{"compound": "ferroelectric orthorhombic hafnia", "system": "hydrogen–aluminum defect pair (Hᵢ–Al_Hf), charge -1, spin 1/2, about C1 symmetry, nucleus: H with 1 O at 0.98 Å and 1 Hf at 2.38 Å, part of the defect, 2.74 Å from the atom with the most spin", "method": "r2SCAN on HSE06 geometries", "remark": "this charge is never the stable one; the electron may be partly the host's own", "A_iso(¹H) [MHz]": 21.0, "electron–nuclear dipolar coupling A_dip of ¹H (A∥ = A_iso + 2A_dip) [MHz]": 1.57, "spin density integrated over the atom's Voronoi cell [electrons]": 0.010}